Simulation summary

| crystal | symmetry | system | functional | remark | result |
|---|---|---|---|---|---|
| CrSnO4 | I-4m2 | - | r2SCAN | - | magnetization M 0.3 Bohr magnetons per atom |
| triclinic ZnTiO₃(001) surface | P1̄ | d_slab = 10.0 Å | PBEsol | - | electron affinity (EA) 4.4 eV |
| cubic NbCoGe | F4̄3m | W-for-Nb substitution (W(Nb)), 1/8 substitution | TASK | doubtful: the moment doesn't fit the electron count, so bands are partly filled on this k-mesh | total magnetic moment per cell 0.556 Bohr magnetons; max. atomic spin moment ms 0.096 Bohr magnetons |
| tetragonal ordered Cd₀.₂₅Hg₀.₅Zn₀.₂₅S(100) surface | I4̄2m | d_slab = 11.5 Å | HSE06 | - | theoretical energy gap 1.7 eV |
| rhombohedral LaMn₄Se₈ | R3̄m | neutral vacant Se site (Va(Se)) (site 1 of 2), relative to the pure elements, supercell of 26 atoms | r2SCAN | doubtful | formation energy 0.6 eV |
| trigonal ordered Cd₀.₅Hg₀.₅S₀.₂₅Se₀.₇₅(112̄0) surface | P3m1 | d_slab = 10.7 Å | r2SCAN | - | surface formation energy 0.2 J/m2 |
| Zr3SnTe8 | P63mc | neutral Ar interstitial, 24-atom cell | optB88-vdW | - | mean density of states in a window of roughly ±0.4 eV centred on EF 0.430 states/eV per atom |
| monoclinic IrNiO₄(001) surface | P2/c | d_slab = 10.0 Å | HSE06 | doubtful | theoretical energy gap 0.6 eV |
| Hf3Zr6N | Cmc21 | F substituting for N, 1 in 4 | HSE06 | doubtful: it includes the strain energy of another functional's geometry | ΔE_sub 0.1 eV |
| MgZn2WN4 | I-42m | Au substituting for Mg, 1 in 5 | EV93 | - | total magnetic moment per cell 0.997 Bohr magnetons; max. atomic spin moment ms 0.311 Bohr magnetons |
| LaScO3 | P-6m2 | neutral La vacancy, 45-atom cell, from the pure elements | BEEF-vdW | doubtful: it includes the strain energy of another functional's geometry | formation energy 8.0 eV |
| orthorhombic ordered In₀.₅Al₀.₅As₀.₅Sb₀.₅(110) surface | Pmn2₁ | d_slab = 11.2 Å | optB86b-vdW | - | VBM depth below vacuum 5.1 eV |
| V2Te3 | - | sheet | r2SCAN | - | work function Φ 4.7 eV |
| trigonal CsGaBiH(112̄0) surface | P3m1 | d_slab = 6.8 Å | LDA | - | VBM depth below vacuum 3.9 eV |
| hexagonal AuCu₅(101̄0) surface | P6̄2m | d_slab = 3.9 Å | PET-MAD-S 1.6 (machine-learned potential) | - | surface formation energy 1.7 J/m2 |
| monoclinic ordered HfS₀.₂Se₁.₈ | Cm | 2D form, number of layers: 1 | rev-vdW-DF2 | - | theoretical energy gap 0.6 eV |